Calculated properties

m-HfO₂, point defect Mg_{Hf}, spin state with total moment 1 μB for defect charge -1 and 0 μB for defect charge -2 by HSE06 (remark: one charge is never the lowest (negative U); the host also self-traps holes; from an extrapolated curve; such barriers missed their lab check, and real ones can be far lower) → classical thermal barrier for hole capture from the 1D configuration-coordinate model, starting charge state -2 0.00 eV, Marcus barrier for hole capture in charge state -2 0.01 eV